Crystal  Case  Functional  Remark  Stable charge across the gap of amorphous InGaZnO4 [e]
interstitial Zn near the a-SiO2/a-InGaZnO4 interface in structure model 2  0.0 Å into the amorphous InGaZnO4 from interface 1, bonded to 4 O at charge +2  TASK  one site in one model; shallow levels aren't counted; includes a wider rearrangement of the stack; the defect moves or rebonds away from this site  2